According to r²SCAN+rVV10 on rev-vdW-DF2 geometries, an ordered monolayer of the carboxylic acid C11H5F17O2 (R-COOH → RCOO* + H*, R = 1H,1H,2H,2H-perfluorodecyl, H* on a surface anion) on (-111) face of bare monoclinic HfO₂ (3.44 molecules per nm², 3 per cell) (remark: not checked against measurements) has a per-molecule reaction energy ΔE_r (from the uncoated surface and gaseous reactant, ΔE_r < 0 favorable) of -3.39 eV.
According to rev-vdW-DF2, an ordered monolayer of the carboxylic acid C12H24O3 (R-COOH → RCOO* + ½ H2, R = 11-hydroxyundecyl) on clean Ru(0001) (4.54 molecules per nm², 2 per cell) (remark: not checked against measurements) has a per-molecule reaction energy ΔE_r (from the uncoated surface and gaseous reactant, ΔE_r < 0 favorable) of -2.26 eV, an area-normalised energy of reaction between the uncoated substrate and the vapour (negative when exothermic) of -10.2 eV/nm² and a bare-substrate work function of 5.34 eV.